With r2SCAN+rVV10, we obtain for BiY6Sb2Se3 in C2/m a shear modulus of elasticity of 44.3 GPa, a Young's modulus E of 111 GPa, a Poisson's ratio ν of 0.25, a mass density of 6.32 g/cm³, an incompressibility K of 73.1 GPa and a universal anisotropic index of 1.3.